Calculated properties

HISS predicts that substitutional F at the O site in a-InGaZnO with In:Ga:Zn = 1:4:1 (mean over sites, Fermi level at the conduction band minimum, against ½F2 and ½O2) (remark: a learned potential made the glass; not checked against measurements; some of its traps are shallow in r2SCAN, and may ionise in a larger cell) has a formation energy at charge -1 of 0.30 eV.

scalar-relativistic r²SCAN gives the Zr + Sb system (two neutral atoms in free space) (lowest electronic state found) an energy separation of the two lowest-lying electronic configurations found at an internuclear distance of 0.8 Å of 0.89 eV, an energy separation of the two lowest-lying electronic configurations found at an internuclear distance of 1.1 Å of 0.76 eV, an energy separation of the two lowest-lying electronic configurations found at an internuclear distance of 1.3 Å of 0.90 eV, an energy separation of the two lowest-lying electronic configurations found at an internuclear distance of 1.5 Å of 0.78 eV, an energy separation of the two lowest-lying electronic configurations found at an internuclear distance of 1.6 Å of 0.05 eV and an energy separation of the two lowest-lying electronic configurations found at an internuclear distance of 1.8 Å of 0.20 eV.

r2SCAN gives an O atom (bonded to 1 In and 2 Ga; 3.69 Å from the defect) at interstitial H (charge -1; as a hydroxyl; nearest metals Ga at 2.5 Å, Ga at 2.5 Å, Zn at 2.6 Å, Zn at 3.0 Å and In at 3.3 Å) in InGaZnO₄ in the amorphous phase (remark: such values missed their lab check; a learned potential made the glass; it may ionize in a larger cell; metals trap two of the electrons, and in HSE06 such forms are almost never as stable as charge +1; includes a lasting rearrangement of the glass; the sign means little, as η is near 1) a ¹⁷O C_Q of -4.20 MHz and an electric field gradient asymmetry parameter of 0.95.

rev-vdW-DF2//r²SCAN+rVV10 predicts that the reaction MoO2Cl2 → MoO2Cl* + Cl* at a full inhibitor layer of acetylacetone (enol) (bound by Hacac → C5H7O2* + ½ H2; 2.5 per nm²) on bare Ru(0001) slab (1.57 nm² cell) (remark: not checked against measurements; the top may be a constrained point on the way into the layer) has an apparent activation energy relative to the separated reactants of -0.32 eV.

CCSD(T)//PBE0-D3(BJ) gives the gas-phase reaction WCl5 + NH3 → WCl4(NH2) + HCl (remark: not checked against measurements; spin-orbit coupling is treated only roughly) a reaction enthalpy at 298 K of -24.0 kJ/mol.

PBEsol on r²SCAN geometries gives one impact of a neutral 50 eV Ar atom on bare (100) face of Si with tilted dimers in p(2×2) periodicity (incident at 75° from the normal, on a line that passes 0.90 Å from Si at the top and 1.96 Å from Si 0.7 Å below the top, slab at 0 K) (remark: not checked against measurements; one trajectory, not a mean; too near zero to tell its sign) a net energy change of the relaxed slab plus any departed species at rest, relative to the pristine slab and the free projectile of -0.13 eV.

HSE06 predicts that a Zn substitutional on Ga (Zn_Ga) in α-GaN (charge 0, spin 1/2, about Cs symmetry, nucleus: N with 3 Ga at 1.91 to 1.93 Å and 1 Zn at 1.99 Å, 3.32 Å from the atom with the most spin, mean of 2 alike) has a smallest-magnitude principal value of the ¹⁴N hyperfine tensor of -1.08 MHz, an intermediate-magnitude principal value of the ¹⁴N hyperfine tensor of -1.09 MHz, a largest-magnitude principal value of the ¹⁴N hyperfine tensor of 8.77 MHz and a core contribution to A_iso(¹⁴N) of -3.29 MHz.

PBEsol gives zinc blende AlN with Ca on 12.5% of the cation sites and Ti on 12.5% of the cation sites (stress-free, one quasi-random Al36Ca6Ti6N48 cell) (remark: not checked against measurements) a relative energy (wurtzite phase = 0) of 55.1 meV per formula unit.

rev-vdW-DF2 predicts that the reaction CH3N* → CH3* + N* on Al/Ir-terminated IrAl(110) (remark: this method missed its lab check) has an activation energy (Ea) relative to the adsorbed reactant state of 1.94 eV.

r2SCAN gives H at an interstitial site neighboring O at an interstitial site (Hᵢ–Oᵢ) in zinc-blende Si₀.₅Ge₀.₅ (an ordered alloy, charge -1) (remark: such values missed their lab check; one k-point can split like atoms by about 0.3 eV; the frozen core may make Si's shifts 10 to 20% too large) a defect-induced change in the 2p binding energy of one silicon atom 1.1 Å from the center of the defect (initial-state model, relative to the perfect crystal) of -0.54 eV, a defect-induced change in the 2p binding energy of one silicon atom 2.8 Å from the center of the defect (initial-state model, relative to the perfect crystal) of -0.23 eV, a mean initial-state Si 2p binding energy shift of 2 atoms at 3.5 Å from the defect centre, relative to the pristine crystal of -0.36 eV, a mean initial-state Si 2p binding energy shift of 2 atoms at 3.7 Å from the defect centre, relative to the pristine crystal of -0.29 eV, a defect-induced change in the 2p binding energy of one silicon atom 4.4 Å from the center of the defect (initial-state model, relative to the perfect crystal) of -0.30 eV and a defect-induced change in the 2p binding energy of one silicon atom 5.2 Å from the center of the defect (initial-state model, relative to the perfect crystal) of -0.48 eV.

transition-state theory on rev-vdW-DF2//r²SCAN+rVV10 predicts that bis(tert-butylimido)bis(dimethylamido)molybdenum adsorbed on a full inhibitor layer of acetic acid (bound by AcOH → C2H3O2* + ½ H2; 5.6 per nm²) on bare TiN(100) (1.78 nm² cell, gas at 10 Pa) (remark: not checked against measurements; its electronic state is in doubt; with estimated vibrations) has a log10(equilibrium coverage) of the molecularly adsorbed species at 250 °C, as a fraction of sites and with reactions neglected of -12.1.

r²SCAN+rVV10 predicts that wurtzite AlN with Ca on 16.7% of the cation sites and Ti on 16.7% of the cation sites ((0001) film at +3% biaxial strain, one quasi-random Al32Ca8Ti8N48 cell) has an average Born dynamical charge of N transverse to the c axis of -2.71 e and a mean Z*zz of N (z ∥ c) of -2.89 e.

ωB97M-V//ωB97X-D3(BJ) gives SiH₃N(CH₃)₂ + SiH₂I₂ → SiH₃I + SiH₂IN(CH₃)₂ (gas-phase ligand exchange) an Eckart tunneling correction factor for the highest transition state at 100 °C of 1, an Eckart tunneling correction factor for the highest transition state at 200 °C of 1, an Eckart tunneling correction factor for the highest transition state at 300 °C of 1 and an Eckart tunneling correction factor for the highest transition state at 400 °C of 1.

PBEsol on HSE06 geometries predicts that a N substitutional on O neighboring H at an interstitial site (N_O–Hᵢ) in α-quartz SiO₂ (P3₂21, trigonal) (charge +1, spin 1/2, about C1 symmetry) has a net unpaired spin on all hydrogen atoms combined of 0.04 electrons, a net unpaired spin on all nitrogen atoms combined of 0.66 electrons, a net unpaired spin on all oxygen atoms combined of 0.31 electrons and a net unpaired spin on all silicon atoms combined of -0.01 electrons.

CCSD(T)//PBE0-D3(BJ) gives the gas-phase reaction Ni(acac)2 + HF → NiF(acac) + Hacac (acac: acetylacetonato) (remark: not checked against measurements; the saddle lies below the separated products; a ground state's spin is unsure; the products need a change of spin; the barrier from the reactants' complex may be much higher) an apparent enthalpy barrier of the single step at 298 K, relative to infinitely separated reactants of 61.6 kJ/mol.

rev-vdW-DF2 gives the reaction MoO(PhEt)* → MoO* + PhEt* on Mo(110) (PhEt: ethylbenzene) (remark: this method puts whole depositions too far uphill) a ΔrE for separately adsorbed species of 0.33 eV.